DFT results

VMo6Cr [No. 65] by HSE06 → Θ_D (elastic) 485.9 K
Ti5Ru6Al [Immm] by PBEsol → Θ_D (elastic) 503.0 K